Simulation summary

With rev-vdW-DF2, we obtain for cleavage of hydrogen from surface-bound CH3CH2CH, with CH3CH2C and H both staying adsorbed, on Ni2Al3(10-11) terminated by aluminum (remark: not checked against measurements) a reaction energy with each species adsorbed separately of -0.40 eV.

With r²SCAN+rVV10//rev-vdW-DF2, we obtain for the decomposition of chemisorbed or physisorbed CH3CHCH2 to surface-bound CH3CCH2 and H on Si/Ti-terminated Ti5Si3(0001) (remark: not checked against measurements; run without spin, with rev-vdW-DF2's change with spin added; the program warned about an electronic state) a reaction energy with each species adsorbed separately of -1.29 eV.